Calculated properties

With DFT-PBE, we obtain for cubic Ca$_4$MgPb$_3$Ge$_4$ (calcium magnesium lead germanide) (P$\bar{4}$3m) (remark: doubtful: the cell and its end members may not have kept one structure) a ΔE$_{mix}$ vs. F$\bar{4}$3m CaMgGe and F$\bar{4}$3m CaPbGe of 21.97 meV atom⁻¹.